Cs2Mg3NpF12 (R-3m) by r2SCAN+U -> average Bader volume of Cs 37.0 Å^3, average Bader volume of Mg 4.4 Å^3, average Bader volume of Np 16.6 Å^3, average Bader volume of F 15.8 Å^3
La6Sb3P2Te (C2/m) by r2SCAN+rVV10 -> average Bader volume of La 23.8 Å^3, average Bader volume of Sb 43.3 Å^3, average Bader volume of P 35.5 Å^3, average Bader volume of Te 41.3 Å^3
C11H19NO (P21) by r2SCAN+rVV10 -> average Bader volume of C 9.0 Å^3, average Bader volume of H 6.1 Å^3, average Bader volume of O 16.0 Å^3, average Bader volume of N 13.3 Å^3
SrRh4Zn8 (I4/mmm) by r2SCAN meta-GGA -> average Bader volume of Sr 16.7 Å^3, average Bader volume of Rh 18.7 Å^3, average Bader volume of Zn 14.1 Å^3
Rh6SiB3 (P21/m) by r2SCAN meta-GGA -> average Bader volume of Rh 14.9 Å^3, average Bader volume of Si 9.4 Å^3, average Bader volume of B 6.8 Å^3
C15H14N2O6 (P-1) by r2SCAN+rVV10 -> average Bader volume of C 8.2 Å^3, average Bader volume of H 5.4 Å^3, average Bader volume of O 16.7 Å^3, average Bader volume of N 9.4 Å^3
WCo2Rh (Amm2) by r2SCAN meta-GGA -> average Bader volume of W 13.6 Å^3, average Bader volume of Co 11.0 Å^3, average Bader volume of Rh 14.6 Å^3
Pd2AuZn9 (P4/mmm) by r2SCAN meta-GGA -> average Bader volume of Pd 17.6 Å^3, average Bader volume of Au 20.6 Å^3, average Bader volume of Zn 12.7 Å^3
Li2SrNbF8 (I-4) by r2SCAN meta-GGA -> average Bader volume of Li 3.2 Å^3, average Bader volume of Sr 15.4 Å^3, average Bader volume of Nb 9.8 Å^3, average Bader volume of F 14.0 Å^3
YAgO2 (Pnma) by r2SCAN meta-GGA -> average Bader volume of Ag 18.6 Å^3, average Bader volume of Y 12.6 Å^3, average Bader volume of O 13.8 Å^3
Sc2CuGa3 (Pmm2) by r2SCAN meta-GGA -> average Bader volume of Sc 11.7 Å^3, average Bader volume of Cu 17.7 Å^3, average Bader volume of Ga 20.3 Å^3
MgCu5Ga7 (Imm2) by r2SCAN meta-GGA -> average Bader volume of Mg 6.6 Å^3, average Bader volume of Cu 13.5 Å^3, average Bader volume of Ga 16.4 Å^3
Tl4MgCl6 (R-3c) by r2SCAN+rVV10 -> average Bader volume of Tl 31.5 Å^3, average Bader volume of Mg 5.5 Å^3, average Bader volume of Cl 30.1 Å^3
K3Ce3HgSe8 (C2/m) by r2SCAN+rVV10 -> average Bader volume of K 22.1 Å^3, average Bader volume of Ce 20.2 Å^3, average Bader volume of Hg 24.8 Å^3, average Bader volume of Se 39.1 Å^3
ScCu4Ga (F-43m) by r2SCAN meta-GGA -> average Bader volume of Sc 10.7 Å^3, average Bader volume of Cu 13.4 Å^3, average Bader volume of Ga 17.2 Å^3
ScHfPdCu (F-43m) by r2SCAN meta-GGA -> average Bader volume of Sc 10.8 Å^3, average Bader volume of Hf 15.3 Å^3, average Bader volume of Pd 24.6 Å^3, average Bader volume of Cu 19.2 Å^3
Ca3Pt2Ga4 (C2/m) by r2SCAN meta-GGA -> average Bader volume of Ca 14.2 Å^3, average Bader volume of Pt 30.2 Å^3, average Bader volume of Ga 22.4 Å^3
BaSr3Co4O12 (P1) by r2SCAN+U -> average Bader volume of Ba 21.8 Å^3, average Bader volume of Sr 16.7 Å^3, average Bader volume of Co 6.6 Å^3, average Bader volume of O 12.7 Å^3
Mg4Ag2Al (R-3m) by r2SCAN meta-GGA -> average Bader volume of Mg 7.7 Å^3, average Bader volume of Ag 40.4 Å^3, average Bader volume of Al 27.4 Å^3
Rb8Au3Br4Cl (R-3m) by r2SCAN+rVV10 -> average Bader volume of Rb 29.4 Å^3, average Bader volume of Au 51.8 Å^3, average Bader volume of Br 48.6 Å^3, average Bader volume of Cl 42.4 Å^3
CmAuAl4Ge2 (R-3m) by r2SCAN meta-GGA -> ⟨V_Bader⟩(Cm) 21.8 Å^3, average Bader volume of Au 39.4 Å^3, average Bader volume of Al 8.3 Å^3, average Bader volume of Ge 33.1 Å^3
Pd5PtCu6 (C2/m) by r2SCAN meta-GGA -> average Bader volume of Pd 15.0 Å^3, average Bader volume of Pt 17.1 Å^3, average Bader volume of Cu 11.5 Å^3
Bi2NpMoO8 (C2/m) by r2SCAN+U -> average Bader volume of Bi 17.5 Å^3, average Bader volume of Np 14.9 Å^3, average Bader volume of Mo 11.4 Å^3, average Bader volume of O 14.7 Å^3
MnNi2AuN (P4/mmm) by r2SCAN meta-GGA -> average Bader volume of Mn 9.3 Å^3, average Bader volume of Ni 10.1 Å^3, average Bader volume of Au 19.9 Å^3, average Bader volume of N 8.5 Å^3